Simulation summary

Within r²SCAN, LaAu4 (I4/mmm) is found to have a lattice constant a of 6.650 Å, a lattice constant c of 4.916 Å, a density of 14.16 g/cm³ and a mean distance to the nearest neighbour of 2.775 Å.

Within r²SCAN, Co2N (Pnnm) is found to have a formation energy of 0.19 eV per atom.

Ca2InO6Sb (C2/m, no. 12) (+1.6% isotropic strain within the (100) plane) was studied in r²SCAN, where its energy relative to the unstrained cell equals 6.156 meV/atom and its mean in-plane stress, positive in tension equals 4.781 GPa.

Within r²SCAN, WPt4Pd (Pmmm) is found to have a lattice constant a of 2.761 Å, a lattice constant b of 3.983 Å, a lattice constant c of 8.294 Å, a density of 19.50 g/cm³, a mean distance to the nearest neighbour of 2.712 Å and a mean distance from W to its 12 nearest neighbours of 2.759 Å.